## beta-Ga2O3 (C2/m), Ca on Ga's site next to Si on Ga's site, charge +1, spin 1/2, on the Ga site with 4 O at a mean 1.84 Å and the Ga site with 6 O at a mean 2.00 Å, about C1 symmetry
PBEsol on HSE06 geometries results
sum of Ca atomic spin populations: 0.00 electrons
sum of Ga atomic spin populations: -0.01 electrons
sum of O atomic spin populations: 1.02 electrons
sum of Si atomic spin populations: 0.00 electrons

## gallium(III) nitride, Ca(Ga)-Li(Ga) associate, -2 charge state, S = 1/2, symmetry close to Cs
r2SCAN on HSE06 geometries results
sum of Ca atomic spin populations: 0.04 electrons
sum of Ga atomic spin populations: -0.01 electrons
sum of Li atomic spin populations: 0.00 electrons
sum of N atomic spin populations: 0.97 electrons